First-principles data

crystal	system	theory	remark	⁶⁷Zn quadrupolar coupling constant C_Q [MHz]	quadrupole asymmetry parameter η
a-InGaZnO4 model prepared by cooling at 270 K/ps	Zn atom (bonded to 4 O at 1.93 to 2.01 Å), no defects, quench #8	r²SCAN	such values missed their lab check; a learned potential made the glass	23.2	0.55